First-principles data

When CaCd2Zn2S5 [R3m, #160] is calculated with r2SCAN, the min. optical phonon freq. at Γ (imag. as negative) is 13.65 1/cm.
When VGeO4 [I-4, #82] (-3% uniaxial deformation along [001], cell otherwise fixed) is calculated with PBEsol, the min. optical phonon freq. at Γ (imag. as negative) is 123.1 1/cm.
We ran PET-OMAD-S (machine-learned potential) on TaWSi2C4 [P3m1] and found that its min. optical phonon freq. at Γ (imag. as negative) is 80.34 1/cm.
When FePt (iron platinum) [P4/nmm, #129] is calculated with HSE06 (remark: doubtful: it relaxed to a cell whose proportions differ from the given one's by over 8%), the min. optical phonon freq. at Γ (imag. as negative) is 83.40 1/cm.
When MgHg3O4 [P-4m2] is calculated with PBEsol, the min. optical phonon freq. at Γ (imag. as negative) is -27.97 1/cm.
When YPdP [P63/mmc, #194] ((0001)-plane biaxial strain: +3%) is calculated with HSE06, the min. optical phonon freq. at Γ (imag. as negative) is -55.98 1/cm.
When BaHfAs2O8 [C2/m, #12] is calculated with SevenNet-l3i5+D3(BJ) (machine-learned potential), the min. optical phonon freq. at Γ (imag. as negative) is 14.08 1/cm.
When FePtP [P4/nmm] is calculated with r2SCAN, the min. optical phonon freq. at Γ (imag. as negative) is 12.68 1/cm.